Computed values

According to HSE06 ΔSCF on r2SCAN+rVV10 geometries, a C atom (bonded to H, 2 C and Y; one of 12 alike) of intact adsorbed Y(EtCp)3 on OH-terminated α-cristobalite SiO₂(101) bearing 4.9 single Si–OH groups per square nanometer (adsorbate coverage of 0.61 per nm²) (remark: its lab check passed, but had no case like this) has a core-level C 1s binding energy (from the vacuum level of the adsorbate-free surface, calibrated to one measured line) of 288.94 eV. At the HSE06 ΔSCF on r2SCAN+rVV10 geometries level, a C atom (in C6H17HfN2O; bonded to 3 H and N; one of 2 alike) of the adsorbed product of the step O-Hf(NEtMe)3* + H2O → O-Hf(NEtMe)2(OH)* + HNEtMe (earlier: Hf(NEtMe)4 binds at O-H and loses NEtMe as HNEtMe) on hydroxylated m-ZrO₂(1̄11) at a bridging OH coverage of 4.5 nm⁻² (adsorbate coverage of 0.75 per nm²) (remark: its lab check passed, but had no case like this; the product may have lower forms) shows a core-level C 1s binding energy (from the vacuum level of the adsorbate-free surface, calibrated to one measured line) of 290.43 eV. According to PBEsol ΔSCF on r2SCAN+rVV10 geometries, a C atom (in C11H20O2; bonded to H and 2 C) of reacted 2,2,6,6-tetramethyl-3,5-heptanedione (enol) (inserted into a surface Si-N bond) on amorphous Si₃N₄ surface with 4.3 NH₂ and 4.3 NH groups per nm² (adsorbate coverage of 0.43 per nm²) (remark: its lab check passed, but had no case like this; one small patch, and a learned potential made the glass; the surface is metastable, as it has a lower form; other products may be lower) has a core-level C 1s binding energy (from the vacuum level of the adsorbate-free surface, calibrated to one measured line) of 288.08 eV.